DFT results

Task: estimate the PBEsol ΔSCF on r2SCAN+rVV10 geometries result for an O atom (bonded to N, and to Hf of the surface) of intact adsorbed Co(CO)3(NO) on surface-hydroxylated m-HfO2(-111) (2.3 OH_t and 2.3 OH_br per nm²) (adsorbed at a surface density of 0.76 × 10¹⁴ per cm²) (remark: its lab check passed, but had no case like this; a bond of the surface opens).
Answer: O 1s BE (vs. E_vac of the adsorbate-free surface, one-point calibration to experiment) 537.98 eV and O 1s BE shift from the substrate signal 2.63 eV